First-principles data

Compound; Space group; Case; Functional; Remark; Surface energy γ [J m⁻²]
Mg4Zn2As2Te3(01-18) surface; R-3m; -; r2SCAN+rVV10; -; 0.7
Hf5Au10Zn3In2; I4/mmm; (100) surface; r²SCAN; perhaps lowered by a distortion; 1.3
NaCaOF(110) surface; P4/mmm; -; r²SCAN; -; 0.6
AlB2-type TaB2; P6/mmm; (10-11) surface; r²SCAN; -; 1.5
Ba4Ce2BiNbO12; R-3; (10-17) surface; r²SCAN; -; 0.7
Hf2Ti3Sn4N3; R3m; (0001) surface; r²SCAN; -; 0.4
Ti3O(310) surface; Cmmm; -; r²SCAN; -; 2.4
CuInI2(310) surface; I-42d; -; r2SCAN+rVV10; perhaps lowered by a distortion; 0.2
Ta3Ru8Al5(110) surface; I4/mmm; -; r²SCAN; -; 2.8
L12 FePd3; Pm-3m; (110) surface; r²SCAN; -; 1.9
FeNi15Ga2Sb2; R-3m; (10-14) surface; r²SCAN; -; 1.8
RbCdBrCl2; P4/mbm; (221) surface; r2SCAN+rVV10; -; 0.4